Calculated properties

the reaction Al(N(CH3)2)Br* → Al(N(CH3)2)* + Br* on Al-terminated γ-TiAl(110) was studied in rev-vdW-DF2, where its Al-Br bond length in the transition state (breaking bond) equals 3.62 angstrom, its magnitude of the imaginary vibrational wavenumber at the saddle point, slab kept rigid equals 39 cm^-1, its net Bader charge of the adsorbate at the transition state equals -1.42 e and its E_ZPE(TS) − E_ZPE(IS) equals -0.02 eV.
the loss of one Br atom from adsorbed Al(CH3)Br to the Al/Sc-terminated Al3Sc(111) surface, leaving Al(CH3)* and Br* was studied in rev-vdW-DF2, where its Al-Br bond length in the transition state (breaking bond) equals 3.33 angstrom, its magnitude of the imaginary vibrational wavenumber at the saddle point, slab kept rigid equals 32 cm^-1 and its E_ZPE(TS) − E_ZPE(IS) equals -0.01 eV.
Within rev-vdW-DF2, the reaction Al(CH3)Br* → Al(CH3)* + Br* on W(110) is found to have an Al-Br bond length in the transition state (breaking bond) of 3.46 angstrom, a magnitude of the imaginary vibrational wavenumber at the saddle point, slab kept rigid of 56 cm^-1, a net Bader charge of the adsorbate at the transition state of 0.17 e and an E_ZPE(TS) − E_ZPE(IS) of -0.01 eV.
Al(CH3)Br2* → Al(CH3)Br* + Br* on Mo(111) was studied in rev-vdW-DF2, where its Al-Br bond length in the transition state (breaking bond) equals 3.77 angstrom, its magnitude of the imaginary vibrational wavenumber at the saddle point, slab kept rigid equals 43 cm^-1, its net Bader charge of the adsorbate at the transition state equals -0.52 e and its E_ZPE(TS) − E_ZPE(IS) equals 0.00 eV.
Within rev-vdW-DF2, the reaction AlBrCl3* → AlCl3* + Br* on Al-terminated Al3Ta(110) is found to have an Al-Br bond length in the transition state (breaking bond) of 2.93 angstrom, a magnitude of the imaginary vibrational wavenumber at the saddle point, slab kept rigid of 38 cm^-1, a net Bader charge of the adsorbate at the transition state of -1.87 e and an E_ZPE(TS) − E_ZPE(IS) of 0.00 eV.
the reaction AlBrI* → AlI* + Br* on Al-terminated Al3Ti(110) was studied in rev-vdW-DF2, where its Al-Br bond length in the transition state (breaking bond) equals 3.20 angstrom, its magnitude of the imaginary vibrational wavenumber at the saddle point, slab kept rigid equals 48 cm^-1, its net Bader charge of the adsorbate at the transition state equals -0.92 e and its E_ZPE(TS) − E_ZPE(IS) equals -0.01 eV.